Simulation summary

compound; symmetry; method; volumetric mass density [g/cm³]; energy relative to competing phases [meV atom⁻¹]; cohesive energy [eV/atom]
monoclinic BaZn(SeO₃)₂; #14; r²SCAN+rVV10; 4.78; 5; 4.31